{"compound": "LaRu2P2", "space_group": "I4/mmm", "system": "neutral P vacancy, 25-atom cell", "method": "GGA-PBE", "DOS near E_F (about ±0.4 eV) [states/eV per atom]": 0.613}
{"compound": "La2GeBr2", "space_group": "R-3m", "method": "r²SCAN+D3(BJ)", "cell volume per atom [Å³ per atom]": 33.4}